Crystal  Symmetry  Case  Method  Remark  Result
wurtzite GaN  -  F–S defect pair (FN–SN), spin state with total moment 1 μB for defect charge +2 and 0 μB for defect charge +1  r2SCAN meta-GGA  one charge is never the lowest (negative U); the pair isn't bound at some charges; such values missed their lab check  energy released on relaxing charge state +2 from the equilibrium geometry of charge state +1 to its own 0.93 eV; Huang–Rhys S of the final charge state +2 after a vertical transition at the geometry of charge state +1 39; effective phonon energy ħΩ in charge state +2, along the +2/+1 configuration coordinate 21 meV; energy released on relaxing charge state +1 from the equilibrium geometry of charge state +2 to its own 1.00 eV; Huang–Rhys S of the final charge state +1 after a vertical transition at the geometry of charge state +2 31; effective phonon energy ħΩ in charge state +1, along the +2/+1 configuration coordinate 29 meV
rutile GeO2  P42/mnm  Ag on Ge's site, net spin 2 μB at charge -1 and 1 μB at charge -2  HSE06 hybrid DFT  such values missed their lab check  energy released on relaxing charge state -1 from the equilibrium geometry of charge state -2 to its own 0.93 eV; Huang–Rhys S of the final charge state -1 after a vertical transition at the geometry of charge state -2 14; effective phonon energy ħΩ in charge state -1, along the -1/-2 configuration coordinate 60 meV; energy released on relaxing charge state -2 from the equilibrium geometry of charge state -1 to its own 0.90 eV; Huang–Rhys S of the final charge state -2 after a vertical transition at the geometry of charge state -1 14; effective phonon energy ħΩ in charge state -2, along the -1/-2 configuration coordinate 57 meV
cubic Y2O3  Ia-3  Ni on Y's site, on the Y site with 6 O neighbours at a mean 2.28 Å, net spin 1 μB at charge -2 and 0 μB at charge -3, in a metastable form at charge -2  HISS  it has rearranged away from the named sites; a lower electronic state was found; such values missed their lab check  energy released on relaxing charge state -2 from the equilibrium geometry of charge state -3 to its own 1.23 eV; Huang–Rhys S of the final charge state -2 after a vertical transition at the geometry of charge state -3 52; effective phonon energy ħΩ in charge state -2, along the -2/-3 configuration coordinate 20 meV; energy released on relaxing charge state -3 from the equilibrium geometry of charge state -2 to its own 1.43 eV; Huang–Rhys S of the final charge state -3 after a vertical transition at the geometry of charge state -2 46; effective phonon energy ħΩ in charge state -3, along the -2/-3 configuration coordinate 27 meV
corundum (Al2O3)  -  substitutional As on the O site (AsO), spin state with total moment 0 μB for defect charge +1 and 1 μB for defect charge 0  HISS  a lower electronic state was found; such values missed their lab check  energy released on relaxing charge state +1 from the equilibrium geometry of charge state 0 to its own 1.82 eV; energy released on relaxing charge state 0 from the equilibrium geometry of charge state +1 to its own 2.75 eV
wurtzite AlN  P63mc  substitutional Ag on the Al site (AgAl), spin state with total moment 1 μB for defect charge -1 and 0 μB for defect charge -2  HSE06 hybrid DFT  such values missed their lab check  energy released on relaxing charge state -1 from the equilibrium geometry of charge state -2 to its own 0.62 eV; Huang–Rhys S of the final charge state -1 after a vertical transition at the geometry of charge state -2 14; effective phonon energy ħΩ in charge state -1, along the -1/-2 configuration coordinate 35 meV; energy released on relaxing charge state -2 from the equilibrium geometry of charge state -1 to its own 0.67 eV; Huang–Rhys S of the final charge state -2 after a vertical transition at the geometry of charge state -1 17; effective phonon energy ħΩ in charge state -2, along the -1/-2 configuration coordinate 32 meV
beta-Si3N4  P63/m  interstitial H next to interstitial H, net spin 0 μB at charge +2 and 1 μB at charge +1  DD-r²SCAN  one charge is never the lowest (negative U); the pair isn't bound at some charges; from an extrapolated curve; such values missed their lab check  energy released on relaxing charge state +1 from the equilibrium geometry of charge state +2 to its own 2.05 eV
cubic In2O3  -  H–O defect pair (H_{i}–O_{i}), net spin moment: 1 μB for charge +2, 0 μB for charge +1, metastable defect configuration for charge +1  r2SCAN meta-GGA  the pair isn't bound at some charges; from an extrapolated curve; such values missed their lab check  energy released on relaxing charge state +2 from the equilibrium geometry of charge state +1 to its own 0.74 eV; Huang–Rhys S of the final charge state +2 after a vertical transition at the geometry of charge state +1 20
wurtzite BeO  P63mc  F on O's site, net spin 1 μB at charge 0 and 0 μB at charge -1  DD-r²SCAN  one charge is never the lowest (negative U); such values missed their lab check  energy released on relaxing charge state 0 from the equilibrium geometry of charge state -1 to its own 2.57 eV; Huang–Rhys S of the final charge state 0 after a vertical transition at the geometry of charge state -1 44; effective phonon energy ħΩ in charge state 0, along the 0/-1 configuration coordinate 53 meV; energy released on relaxing charge state -1 from the equilibrium geometry of charge state 0 to its own 2.35 eV; Huang–Rhys S of the final charge state -1 after a vertical transition at the geometry of charge state 0 35; effective phonon energy ħΩ in charge state -1, along the 0/-1 configuration coordinate 61 meV
Si-I  -  Zn–Co defect pair (Zn_{Si}–Co_{i}), spin state with total moment 0 μB for defect charge +1 and 1 μB for defect charge 0  r2SCAN meta-GGA  the spin is unsure; may be a broken-symmetry spin state; one charge would lose its carrier to a band; from an extrapolated curve; such values missed their lab check  energy released on relaxing charge state +1 from the equilibrium geometry of charge state 0 to its own 0.03 eV; Huang–Rhys S of the final charge state +1 after a vertical transition at the geometry of charge state 0 2.0
rutile SnO2  -  substitutional C on the O site (CO), total magnetization 0 μB (charge +4) and 1 μB (charge +3), defect in a metastable atomic configuration at charges +4 and +3  DD-r²SCAN  it has rearranged away from the named sites; one charge is never the lowest (negative U); the same atoms are lower as another defect; an unsure charge correction; such values missed their lab check  energy released on relaxing charge state +4 from the equilibrium geometry of charge state +3 to its own 1.42 eV; Huang–Rhys S of the final charge state +4 after a vertical transition at the geometry of charge state +3 38; effective phonon energy ħΩ in charge state +4, along the +4/+3 configuration coordinate 33 meV; effective phonon energy ħΩ in charge state +3, along the +4/+3 configuration coordinate 32 meV; emission FWHM at 0 K for hole capture in charge state +3 0.57 eV
C  Fd-3m  Be on C's site next to a vacancy of C, net spin 1 μB at charge -1 and 2 μB at charge -2  r2SCAN meta-GGA  such values missed their lab check  energy released on relaxing charge state -1 from the equilibrium geometry of charge state -2 to its own 0.09 eV; Huang–Rhys S of the final charge state -1 after a vertical transition at the geometry of charge state -2 1.8; effective phonon energy ħΩ in charge state -1, along the -1/-2 configuration coordinate 52 meV; energy released on relaxing charge state -2 from the equilibrium geometry of charge state -1 to its own 0.12 eV; Huang–Rhys S of the final charge state -2 after a vertical transition at the geometry of charge state -1 1.9; effective phonon energy ħΩ in charge state -2, along the -1/-2 configuration coordinate 61 meV
baddeleyite (ZrO2)  -  substitutional Sr on the Zr site (SrZr), net spin moment: 0 μB for charge 0, 1 μB for charge -1, metastable defect configuration for charge -1  HSE06 hybrid DFT  one charge is never the lowest (negative U); from an extrapolated curve; such values missed their lab check  energy released on relaxing charge state 0 from the equilibrium geometry of charge state -1 to its own 2.89 eV
InGaZnO4  P2/m  Si–F defect pair (Si_{Ga}–F_{i}), cation-ordered structure, total magnetic moment 1 μB for q = +1 and 0 μB for q = 0, metastable configuration at q = 0  DD-r²SCAN  the same atoms are lower as another defect; such values missed their lab check  energy released on relaxing charge state +1 from the equilibrium geometry of charge state 0 to its own 1.35 eV; energy released on relaxing charge state 0 from the equilibrium geometry of charge state +1 to its own 2.02 eV
zircon-type HfSiO4  -  substitutional Zn on the Hf site (ZnHf), spin state with total moment 1 μB for defect charge +1 and 0 μB for defect charge 0  HISS  the same atoms are lower as another defect; from an extrapolated curve; such values missed their lab check  energy released on relaxing charge state +1 from the equilibrium geometry of charge state 0 to its own 1.51 eV; Huang–Rhys S of the final charge state +1 after a vertical transition at the geometry of charge state 0 45
cubic GaAs  -  substitutional Ir on the Ga site (IrGa), spin state with total moment 0 μB for defect charge +2 and 1 μB for defect charge +1  HISS  such values missed their lab check  energy released on relaxing charge state +2 from the equilibrium geometry of charge state +1 to its own 0.17 eV; Huang–Rhys S of the final charge state +2 after a vertical transition at the geometry of charge state +1 11; effective phonon energy ħΩ in charge state +2, along the +2/+1 configuration coordinate 14 meV; energy released on relaxing charge state +1 from the equilibrium geometry of charge state +2 to its own 0.18 eV; Huang–Rhys S of the final charge state +1 after a vertical transition at the geometry of charge state +2 12; effective phonon energy ħΩ in charge state +1, along the +2/+1 configuration coordinate 15 meV
alpha-quartz SiO2  P3221  C–vacancy defect pair (CSi–VO), net spin moment: 0 μB for charge +2, 1 μB for charge +1, metastable defect configuration for charge +1  DD-r²SCAN  one charge is never the lowest (negative U); an unsure charge correction; such values missed their lab check  energy released on relaxing charge state +2 from the equilibrium geometry of charge state +1 to its own 2.89 eV; Huang–Rhys S of the final charge state +2 after a vertical transition at the geometry of charge state +1 48; effective phonon energy ħΩ in charge state +2, along the +2/+1 configuration coordinate 57 meV; energy released on relaxing charge state +1 from the equilibrium geometry of charge state +2 to its own 2.19 eV; Huang–Rhys S of the final charge state +1 after a vertical transition at the geometry of charge state +2 31; effective phonon energy ħΩ in charge state +1, along the +2/+1 configuration coordinate 65 meV